With revPBE, we obtain for MnCoNiLi3O6 [C2] a highest phonon at Γ with LO-TO splitting of 602 cm⁻¹.
Calculations on YVO4 [I41/amd] with r2SCAN+D4 yield a highest phonon at Γ with LO-TO splitting of 973 cm⁻¹.
With revPBE, we obtain for HfCs2F6 [P-3m1] a highest phonon at Γ with LO-TO splitting of 542 cm⁻¹.
Calculations on rock-salt BaO with RPBE yield a highest phonon at Γ with LO-TO splitting of 373 cm⁻¹ and a LO phonon at Γ of 373 cm⁻¹. When it is measured, the zone-centre LO phonon is 425 cm⁻¹ (cubic).
Calculations on fluorite-type SrF2 with DFT (PBE) yield a highest phonon at Γ with LO-TO splitting of 366 cm⁻¹ and a LO phonon at Γ of 366 cm⁻¹. Measurements on it find a zone-centre LO phonon of 391 cm⁻¹ (fluorite, F1u mode, infrared).
With r2SCAN+rVV10, we obtain for zircon-type YPO4 a highest phonon at Γ with LO-TO splitting of 1189 cm⁻¹.
With r2SCAN+rVV10, we obtain for Ba2YCu3O7 [Pmmm] (remark: the same as without the splitting, since it is a metal in r²SCAN+rVV10) a highest phonon at Γ with LO-TO splitting of 587 cm⁻¹.
Calculations on wurtzite ZnO with r2SCAN+rVV10 yield a highest phonon at Γ with LO-TO splitting of 573 cm⁻¹. In the lab, it shows a zone-centre LO phonon of 590 cm⁻¹ (wurtzite).
With revTPSS, we obtain for monteponite (CdO) (remark: the same as without the splitting, since it is a metal in revTPSS) a highest phonon at Γ with LO-TO splitting of 268 cm⁻¹. In the lab, it shows a zone-centre LO phonon of 527 cm⁻¹ (cubic).
Calculations on C [Fd-3m] with B3LYP yield a highest phonon at Γ with LO-TO splitting of 1339 cm⁻¹. When C (Fd-3m) is measured, the zone-centre LO phonon is 1331 cm⁻¹ (diamond, Raman).
With r2SCAN meta-GGA, we obtain for diamond-cubic Ge [Fd-3m] a highest phonon at Γ with LO-TO splitting of 297 cm⁻¹. Experimentally, it has a zone-centre LO phonon of 306 cm⁻¹ (n-type and p-type, same value, electron tunneling spectroscopy).
Calculations on TaKO3 [Pm-3m] with revPBE+D3 yield a highest phonon at Γ with LO-TO splitting of 782 cm⁻¹.